Simulation summary

r2SCAN+rVV10 predicts that BiO₇Sn₂Y (space group Imma, orthorhombic) has a shear modulus G of 92 GPa and a modulus of elasticity of 236 GPa.
r2SCAN+rVV10 gives Bi₃Pd₂Sr₃ (space group Cmcm, orthorhombic) a shear modulus G of 28 GPa and a modulus of elasticity of 72 GPa.
r²SCAN gives AlNiTa₄ (space group P4/mcc, tetragonal) a shear modulus G of 117 GPa and a modulus of elasticity of 296 GPa.
r2SCAN+rVV10 gives ordered SnTe₀.₅S₀.₅ (space group P2₁/m, monoclinic) a shear modulus G of 17 GPa and a modulus of elasticity of 43 GPa.
r²SCAN gives ordered Hf₁.₅Zr₀.₅N (space group C2/m, monoclinic) a shear modulus G of 99 GPa and a modulus of elasticity of 252 GPa.
r²SCAN predicts that Sc2Cu3Al5 (space group Cmc21) has a shear modulus G of 60 GPa and a modulus of elasticity of 150 GPa.
r²SCAN gives potassium dicyanamide (space group P2₁/c, monoclinic) a shear modulus G of 8 GPa and a modulus of elasticity of 22 GPa.
r2SCAN+U predicts that Ni4B2S6O25 (space group P-3) has a shear modulus G of 49 GPa and a modulus of elasticity of 120 GPa.
r2SCAN+rVV10 gives NbSbO5 (space group C2/c) a shear modulus G of 105 GPa and a modulus of elasticity of 271 GPa.
r²SCAN predicts that α-gallium germanium telluride has a shear modulus G of 17 GPa and a modulus of elasticity of 41 GPa.
r2SCAN+rVV10 predicts that AlO₃Sb (space group R3̄, rhombohedral) has a shear modulus G of 35 GPa and a modulus of elasticity of 86 GPa.
r2SCAN+U+rVV10 gives O₃SiTi (space group C2/m, monoclinic) a shear modulus G of 56 GPa and a modulus of elasticity of 148 GPa.
r²SCAN gives Cu5Ge (space group P-62m) a shear modulus G of 41 GPa and a modulus of elasticity of 114 GPa.
r²SCAN gives O₅RaTi₂ (space group C2, monoclinic) a shear modulus G of 70 GPa and a modulus of elasticity of 177 GPa.
r²SCAN predicts that GaNdO₄Sr (space group I4mm, tetragonal) has a shear modulus G of 87 GPa and a modulus of elasticity of 220 GPa.
r²SCAN predicts that Ag₄Sn₄Sr₃ (space group Immm, orthorhombic) has a shear modulus G of 27 GPa and a modulus of elasticity of 69 GPa.
r2SCAN+rVV10 predicts that Cu2ZnSiSeS3 (space group P1) has a shear modulus G of 37 GPa and a modulus of elasticity of 96 GPa.
r2SCAN+U gives Ca₄MnO₅ (space group C2/m, monoclinic) a shear modulus G of 76 GPa and a modulus of elasticity of 190 GPa.
r²SCAN gives ordered Zr₀.₂₅Ti₀.₇₅N (space group Pm3̄m, cubic) a shear modulus G of 184 GPa and a modulus of elasticity of 453 GPa.
r²SCAN predicts that Ca₂Ga₄O₁₈Si₅ (space group Cccm, orthorhombic) has a shear modulus G of 43 GPa and a modulus of elasticity of 115 GPa.
r²SCAN predicts that AgCu₇ (space group P4/mmm, tetragonal) has a shear modulus G of 47 GPa and a modulus of elasticity of 129 GPa.
r²SCAN gives AgPrSb₂ (space group P4/nmm, tetragonal) a shear modulus G of 35 GPa and a modulus of elasticity of 89 GPa.
r2SCAN+rVV10 gives ordered CdSe₀.₂S₀.₈ (space group R3m, rhombohedral) a shear modulus G of 16 GPa and a modulus of elasticity of 43 GPa.
r²SCAN gives Se₃Sr₄ (space group Pm3̄m, cubic) a shear modulus G of 25 GPa and a modulus of elasticity of 60 GPa.